| formula | space group | system | functional | near-Fermi-level density of states (DOS, window half-width ≈ 0.4 eV) [states/eV per atom] |
|---|---|---|---|---|
| Y2AuIn8 | Cmmm | neutral Y_In (site 3 of 3), 33-atom cell | r²SCAN | 0.408 |